DFT results

* Na₂Te₄UY (P2/m): HSE06 calculated least direct gap 0.77 eV
* Ca4Ti4O11 (Pm): r2SCAN+U hole mass (at 7° from [10−1]) 5.5 m_e, hole mass (along b) 5.9 m_e, hole mass (at 6° from [101]) 8.2 m_e
* F₅LuMn (C2/c): r2SCAN+U electrons per atom (filled shells, Lu 5d) 1.0, band centre from the valence band top (filled shells, Lu 5d) -4.79 eV, electrons per atom (filled shells, Lu 4f) 14, band centre from the valence band top (filled shells, Lu 4f) -2.37 eV, electrons per atom (filled shells, Mn 3d) 5.1, band centre from the valence band top (filled shells, Mn 3d) -1.74 eV
* GeLa₃ (Pnma): r2SCAN volume 33.5 Å³ per atom
* Pd4CuAl (Cmmm): r2SCAN mean Bader charge (Pd) -0.54 e, mean Bader charge (Cu) 0.20 e, mean Bader charge (Al) 1.97 e
* Ra2BiO4 (I4/mmm): r2SCAN energy of formation -2.14 eV per atom
* BiGaMnO₅ (Pbam): r2SCAN+U electrons per atom (filled shells, Ga 4s) 0.5, band centre from the valence band top (filled shells, Ga 4s) -6.43 eV, electrons per atom (filled shells, Ga 4p) 0.7, band centre from the valence band top (filled shells, Ga 4p) -4.42 eV, electrons per atom (filled shells, O 2p) 5.0, band centre from the valence band top (filled shells, O 2p) -3.38 eV
* CuPt (P6̄m2): r2SCAN reflectance (450 nm) 59 %, reflectance (550 nm) 60 %, reflectance (633 nm) 65 %, reflectance (650 nm) 66 %